Simulation summary

* Mn$_{4}$NO (I4$_{1}$md): DFT (PBEsol) (remark: not the ground state) ρ 6.893 g/cm³, average nearest-neighbor distance ⟨d$_{NN}$⟩ 1.850 Å, unit-cell parameter a 6.399 Å, lattice constant c 5.878 Å, ⟨d$_{NN}$⟩ (Mn site, 3-fold coordination) 1.960 Å
* C$_{12}$H$_{16}$CdN$_{2}$S$_{8}$ (C2/m): HSE06+D3(BJ) theoretical bandgap energy 2.38 eV
* MoTlOF2 (P4/mmm): DFT (PBEsol) (remark: doubtful) net magnetization 0.04 μ_B/atom
* Sc$_{2}$S$_{2}$Te (Immm): DFT (PBEsol) incompressibility 53 GPa
* Pb$_{3}$CdSnS$_{5}$ (R3m): MACE-MPA-0 (machine-learned potential) (remark: without LO-TO splitting) maximum zone-center phonon frequency (no LO-TO splitting) 249 1/cm
* Fe4CoRh (F-43m): TPSS theoretical bandgap energy 0.00 eV
* sulphur hexafluoride (Im$\bar{3}$m), under 6 GPa pressure: GW (G0W0 from HSE06) theoretical bandgap energy 13.41 eV
* ordered Ge$_{0.25}$Si$_{0.75}$ (P$\bar{4}$m2): r2SCAN meta-GGA ΔH$_{f}$ 0.01 eV per atom
* MnCu$_{3}$ (Pm$\bar{3}$m): LDA+SOC (remark: not the ground state) net magnetization 0.94 μ_B/atom
* Ti$_{2}$RhNi$_{8}$ (C2/m): MACE-MPA-0 (machine-learned potential) G$_{Hill}$ 79.97 GPa, Hill Young's modulus E$_{H}$ 209.6 GPa, Poisson's ratio from the Hill-averaged bulk and shear moduli 0.310, isotropic aggregate V$_{P}$ 5.874 km/s, polycrystalline transverse sound velocity 3.080 km/s, Debye temperature (elastic) 448.4 K
* Ag$_{2}$Ni$_{5}$ (I4/mmm): EAM (force field) incompressibility 113 GPa
* baddeleyite-type hafnium dioxide: DFT (PBEsol) shortest Hf–X distance (X in the first shell) 2.033 Å, distance from Hf to its farthest first-shell neighbor 2.218 Å